compound; symmetry; theory; remark; formation energy from the elements [eV per atom]
Al4AsIn3P6; R3m, rhombohedral; WC; doubtful: it includes the strain energy of another functional's geometry; -0.39
MgHg3Se3Te; Pmm2; DFT (PBEsol); -; -0.31